{"formula": "4H-Cu", "sg": "P63/mmc", "xc": "GGA-PBE", "DOS within ~0.2 eV of EF [states/eV per atom]": 0.312, "average electron speed at the Fermi level [10⁵ m/s]": 9.812}
{"formula": "BaCo2As2 (barium cobalt arsenide)", "sg": "I4/mmm", "case": "(101) facet, thickness t = 7.4 Å", "xc": "r²SCAN", "remark": "doubtful", "DOS within ~0.2 eV of EF [states/eV per atom]": 0.585, "DOS spin polarization near EF [%]": -12.25, "largest local spin magnetic moment μ_spin [μB]": 1.198}
{"formula": "NiPt intermetallic", "sg": "R-3m", "case": "(11-20) facet, thickness t = 9.4 Å", "xc": "DFT-LDA", "DOS within ~0.2 eV of EF [states/eV per atom]": 1.688, "DOS spin polarization near EF [%]": -60.54, "largest local spin magnetic moment μ_spin [μB]": 0.891}
{"formula": "HfTa2Si6 (hafnium tantalum silicide)", "sg": "C222", "xc": "GGA-PBE", "DOS within ~0.2 eV of EF [states/eV per atom]": 0.212}
{"formula": "TiMg intermetallic", "sg": "Pm-3m", "case": "(110) facet, thickness t = 14.1 Å", "xc": "GGA-PBEsol", "DOS within ~0.2 eV of EF [states/eV per atom]": 1.387}
{"formula": "MgCd3", "sg": "Pm-3m", "case": "(111) surface, 10.3 Å film", "xc": "GGA-PBEsol", "DOS within ~0.2 eV of EF [states/eV per atom]": 0.448}
{"formula": "hcp Y", "case": "(10-11) facet, thickness t = 13.6 Å", "xc": "WC", "DOS within ~0.2 eV of EF [states/eV per atom]": 2.127}
{"formula": "CaGa", "sg": "Cmcm", "case": "(100) surface, 5.9 Å film", "xc": "GGA-PBE", "DOS within ~0.2 eV of EF [states/eV per atom]": 0.428}